First-principles data

Compound & Space group & System & Method & Remark & Result \\
\hline
InGaZnO4 & P2/m & vacancy of Zn, with its cations ordered, net spin 0 μB at charge 0 and 1 μB at charge -1, in a metastable form at charge 0 & DD-r2SCAN & one charge is never the lowest (negative U); may be a broken-symmetry spin state; the carrier's state changes on the way, so the curve is extrapolated; the carrier changes its orbital on the way; from an extrapolated curve; such barriers missed their lab check, and real ones can be far lower & classical electron-capture energy barrier from the crossing of the configuration-coordinate curves, initial charge 0 0.53 eV \\
alpha-quartz O2Si & P3221 & nearest-neighbor V_{Si}–Zr_{Si} pair, μ_tot(q = -2) = 0 μB, μ_tot(q = -3) = 1 μB, q = -2 in a metastable atomic configuration & DFT-r2SCAN & it has rearranged away from the named sites; the same atoms are lower as another defect; a lower electronic state was found; one charge is never the lowest (negative U); an unsure charge correction; one vibration describes it poorly; such barriers missed their lab check, and real ones can be far lower & classical electron-capture energy barrier from the crossing of the configuration-coordinate curves, initial charge -2 0.09 eV \\
Mo(PF3) adsorbed on the (110) facet of tetragonal-phase MoSi2 terminated by molybdenum and silicon & - & - & RPBE//rev-vdW-DF2 & the same calculation in rev-vdW-DF2 missed its lab check; a ligand is bound by another atom than usual & formation energy referenced to solid Mo and gas-phase HF, PH3 and H2 -0.35 eV \\
AlN & - & Pt_{Al} defect, charge +1, spin 1, about C3v symmetry, nucleus: Al with 4 N at 1.87 to 1.91 Å, 2.99 Å from the atom with the most spin, mean of 3 alike & PBEsol on HSE06 geometries & the isotropic part lacks core polarization & ²⁷Al isotropic hyperfine coupling constant -3.47 MHz; ²⁷Al anisotropic hyperfine constant b (A∥ = a + 2b) 0.39 MHz \\